First-principles data

compound & symmetry & theory & result \\
\hline
monoclinic strontium magnesium tungstate (Sr$_2$MgWO$_6$) & No. 14 & r²SCAN & nearest-neighbour W–O distance 1.92 angstrom; nearest-neighbour Mg–O distance 2.06 angstrom; nearest-neighbour Sr–O distance 2.56 angstrom \\
orthorhombic Na$_2$GeOS$_2$ & No. 36 & r²SCAN & nearest-neighbour Ge–O distance 1.82 angstrom; nearest-neighbour Ge–S distance 2.16 angstrom; nearest-neighbour Na–O distance 2.48 angstrom \\
CsGdCrS3 & Cmcm & r2SCAN+rVV10 & nearest-neighbour Cr–S distance 2.34 angstrom; nearest-neighbour Gd–S distance 2.75 angstrom; nearest-neighbour Cs–S distance 3.57 angstrom \\
inverse spinel nickel gallate & No. 74 & r2SCAN+U & nearest-neighbour Ni–O distance 1.97 angstrom; nearest-neighbour Ga–O distance 1.98 angstrom \\
orthorhombic Au$_2$InSn$_3$ & No. 72 & r²SCAN & nearest-neighbour Au–In distance 2.69 angstrom; nearest-neighbour Au–Sn distance 2.83 angstrom \\
orthorhombic Rh$_5$Sn$_2$Ge & No. 55 & r²SCAN & nearest-neighbour Rh–Ge distance 2.49 angstrom; nearest-neighbour Rh–Sn distance 2.65 angstrom \\
Na2TlPuCl8 & P2/m & r2SCAN+U & nearest-neighbour Tl–Cl distance 2.50 angstrom; nearest-neighbour Pu–Cl distance 2.66 angstrom; nearest-neighbour Na–Cl distance 2.73 angstrom \\
orthorhombic BiFe$_2$OsO$_8$ & No. 65 & r2SCAN+U & nearest-neighbour Os–O distance 1.88 angstrom; nearest-neighbour Fe–O distance 1.99 angstrom; nearest-neighbour Bi–O distance 2.10 angstrom \\
hexagonal Sr$_2$Mg$_{12}$Au$_7$ & No. 174 & r²SCAN & nearest-neighbour Mg–Au distance 2.67 angstrom; nearest-neighbour Sr–Au distance 3.38 angstrom \\
hexagonal ScAgZn & No. 194 & r²SCAN & nearest-neighbour Ag–Zn distance 2.60 angstrom; nearest-neighbour Sc–Ag distance 3.02 angstrom \\
monoclinic Pb$_2$YbSbO$_6$ & No. 12 & r²SCAN & nearest-neighbour Sb–O distance 1.98 angstrom; nearest-neighbour Yb–O distance 2.19 angstrom; nearest-neighbour Pb–O distance 2.59 angstrom \\
hexagonal ZrTi$_6$Sn$_6$ & No. 191 & r²SCAN & closest Ti–Ti contact distance 2.83 angstrom; nearest-neighbour Ti–Sn distance 2.87 angstrom; nearest-neighbour Zr–Sn distance 2.99 angstrom \\
monoclinic Sr$_4$AsPBr$_2$ & No. 10 & r2SCAN+rVV10 & nearest-neighbour Sr–P distance 3.00 angstrom; nearest-neighbour Sr–As distance 3.04 angstrom; nearest-neighbour Sr–Br distance 3.32 angstrom \\
CaCu4As2 & P42/mnm & r²SCAN & nearest-neighbour Cu–As distance 2.45 angstrom; nearest-neighbour Ca–As distance 2.97 angstrom \\
orthorhombic Sr$_2$Ir$_3$As$_4$ & No. 69 & r²SCAN & nearest-neighbour Ir–As distance 2.45 angstrom; nearest-neighbour Sr–As distance 3.32 angstrom \\
monoclinic C$_6$H$_4$IN$_3$ & No. 14 & r2SCAN+rVV10 & nearest-neighbour C–H distance 1.08 angstrom; closest N–N contact distance 1.31 angstrom; nearest-neighbour C–N distance 1.34 angstrom; nearest-neighbour C–I distance 2.09 angstrom \\
SrLa4In5 & P4/mmm & r²SCAN & nearest-neighbour La–In distance 3.40 angstrom; nearest-neighbour Sr–In distance 3.51 angstrom \\
monoclinic Ba$_2$SrCaTe$_4$ & No. 10 & r2SCAN+rVV10 & nearest-neighbour Ca–Te distance 3.27 angstrom; nearest-neighbour Sr–Te distance 3.33 angstrom; nearest-neighbour Ba–Te distance 3.44 angstrom \\
CaScIr & P4/nmm & r²SCAN & nearest-neighbour Sc–Ir distance 2.68 angstrom; nearest-neighbour Ca–Ir distance 3.12 angstrom \\
tetragonal YCo$_2$Ga$_2$ & No. 129 & r²SCAN & nearest-neighbour Co–Ga distance 2.34 angstrom; nearest-neighbour Y–Co distance 3.05 angstrom \\
TaCo3Ga2 & P4/mmm & r²SCAN & nearest-neighbour Co–Ga distance 2.50 angstrom; nearest-neighbour Ta–Co distance 2.64 angstrom \\
cubic Fr$_2$KHoCl$_6$ & No. 225 & r2SCAN+rVV10 & nearest-neighbour Ho–Cl distance 2.60 angstrom; nearest-neighbour K–Cl distance 2.94 angstrom; nearest-neighbour Fr–Cl distance 3.92 angstrom \\
orthorhombic Ca$_3$Pd & No. 63 & r²SCAN & nearest-neighbour Ca–Pd distance 2.94 angstrom \\
monoclinic Rb$_4$K$_5$As$_3$ & No. 12 & r2SCAN+rVV10 & nearest-neighbour K–As distance 3.03 angstrom; nearest-neighbour Rb–K distance 3.34 angstrom; nearest-neighbour Rb–As distance 3.55 angstrom \\